Simulation summary

hydroxylated α-Al$_2$O$_3$(0001) surface with 15.3 bridging OH groups per nm², Zn atom (bonded to 2 C, and to O of the surface) of intact adsorbed ZnEt2, areal coverage of 0.73 per square nanometer / r2SCAN+rVV10 / shortest bond length Zn-C: 1.98 Å / longest bond length Zn-C: 2.00 Å / bond length Zn-O (to the surface): 2.16 Å / height above the adsorbate-free surface's top heavy atom: 2.1 Å